DFT results

* Tl3Pb2PaS6 (space group C2/m): HSE06 theoretical smallest valence-to-conduction band separation at the same k-point 2.64 eV, theoretical SOC-corrected band gap 2.20 eV, theoretical SOC-corrected minimum direct gap 2.38 eV
* RbKCu4P2 (space group I-4m2): r2SCAN+rVV10 theoretical smallest valence-to-conduction band separation at the same k-point 0.82 eV